Calculated properties

Formula  Symmetry  Method  Shear modulus [GPa]  Young's modulus [GPa]
AlInLuTl3Cl18  #18  r2SCAN+rVV10  6  16
Nd7B8C8Te2SeS2  #1  r2SCAN+rVV10  75  185
BeGa2SiN4  I-4  r²SCAN  145  354
In3Mg20Ca6  #166  r²SCAN  24  59
Th3CeO8  #12  r²SCAN  89  231
WMg2O5  #63  r²SCAN  63  163
Sr2OSe  Pmmn  r²SCAN  30  76
HfKON  #129  r²SCAN  34  89
alpha-silver gallium oxide  -  r2SCAN+rVV10  48  132
TaSbO4F2  #145  r²SCAN  57  116
Zn2MgRb2Si2H10  #2  r²SCAN  5  13
KCuIn2S4  I-42m  GGA-PBEsol  11  32
HfTi2O6  P321  r2SCAN+rVV10  101  263
Co2Ti3  #123  r²SCAN  77  197
Al2CuNi  #225  r²SCAN  73  190
Al7Ag2Y3  #166  r²SCAN  63  153